1. orthorhombic Al$_{2}$CuNi$_{3}$ (space group Cmmm, orthorhombic): hybrid DFT (HSE06) computed bandgap 0.00 eV
2. pyrite PdSe$_{2}$: DFT (PBEsol) (remark: doubtful: differences from other cells or methods may come from unequal k-meshes, smearings or other settings) bulk modulus B$_{0}$ 97 GPa
3. B2 ScZn (space group Pm-3m): DFT (LDA) density of states within about 0.4 eV of the Fermi energy 0.908 states/eV per atom
4. monoclinic CaNa$_{2}$O$_{4}$Zn$_{2}$ (space group C2/m, monoclinic): DFT (PBEsol) computed maximum gap around the Fermi energy 1.863 eV, computed E$_{gap}$ (HOMO-LUMO) 1.863 eV